Formula & Symmetry & System & Functional & Electronic permittivity, as AMSET was given it \\
\hline
CuNbMoTe$_4$ & Pbcm & temperature: 600, bands: hse06, carriers: holes, doping: 19 & perturbation theory (r²SCAN) & 17.4 \\
Ag$_2$CdGeS$_4$ & P$\bar{4}$2m & temperature: 900, bands: hse06, carriers: holes, doping: 19 & perturbation theory (r²SCAN) & 6.5 \\
HgS & C2/c & temperature: 900, bands: hse06, carriers: electrons, doping: 19 & perturbation theory (r²SCAN) & 7.2 \\
BiSbTe$_4$ & Cm & temperature: 600, bands: hse06, carriers: electrons, doping: 19 & perturbation theory (r²SCAN) & 22.4 \\
Se2S & P21/c & temperature: 900, bands: hse06, carriers: electrons, doping: 19 & perturbation theory (r²SCAN) & 6.5 \\
Cu$_7$AgP$_{16}$ & P1 & temperature: 600, bands: hse06, carriers: holes, doping: 19 & perturbation theory (r²SCAN) & 14.3 \\
Ag2ZnGeTe4 & I-4 & temperature: 600, bands: hse06, carriers: electrons, doping: 19 & perturbation theory (r²SCAN) & 11.8 \\
CdAlSbTe & R3m & - & perturbation theory (r²SCAN) & 9.0 \\
Ba2SiSb4 & I-42d & temperature: 300, bands: hse06, carriers: holes, doping: 19 & perturbation theory (r²SCAN) & 13.7 \\
AgAuInGaTe$_3$Se & P1 & temperature: 900, bands: hse06, carriers: holes, doping: 19 & perturbation theory (r²SCAN) & 10.4 \\
NaLaZr$_2$N$_4$ & R$\bar{3}$m & temperature: 300, bands: hse06, carriers: electrons, doping: 19 & perturbation theory (r²SCAN) & 8.0 \\
Be$_2$SnGeP$_4$ & I$\bar{4}$ & - & perturbation theory (r²SCAN) & 9.7 \\